DFT results

Ta2Mo2S5Se3 [P3m1], neutral S-on-Se antisite (site 2 of 3), 48-atom cell, from the pure elements
functional: rVV10
formation energy: -0.5 eV

Mg2Rh3In [P4/mmm]
functional: DFT (r2SCAN)
volume: 15 Å³/atom

YSc$_{3}$Sb$_{4}$ [Cmmm, No. 65], Sc-site Zr (site 1 of 2), 1 in every 12 substituted
functional: DFT (r2SCAN)
substitution energy: 0.6 eV

Rh$_{3}$Sn [I4/mmm, No. 139], Sn-site Bi, 1 in every 8 substituted
functional: DFT-PBEsol
substitution energy: 1.4 eV

V$_{2}$CoPd [P4/mmm, No. 123], (110) surface, film thickness 3.7 Å
functional: DFT (r2SCAN)
mean distance to the nearest neighbour: 2.360 Å
distance between the film's outermost nuclei: 1.845 Å
shortest distance between two atoms: 2.275 Å

UPAs [P4/nmm, No. 129], (100) surface, film thickness 5.7 Å
functional: DFT-PBEsol
density of states within about 0.2 eV of the Fermi level: 1.660 states/eV per atom
spin polarisation near the Fermi level: 83.17 %
largest spin moment on one atom: 1.758 μB

Ni3Si4 [R-3m], (11-20) surface, 3.6 Å film
functional: hybrid DFT (HSE06)
theoretical band gap: 0.0 eV

Li$_{2}$MgCl$_{4}$ [Cmmm, No. 65], Mg-site Sb, 1 in every 4 substituted
functional: DFT (r2SCAN)
lattice constant a: 7.323 Å
lattice constant b: 10.33 Å
lattice constant c: 3.780 Å
mean distance from the doped site to its 6 nearest neighbours: 2.830 Å
change in volume per atom: 5.992 %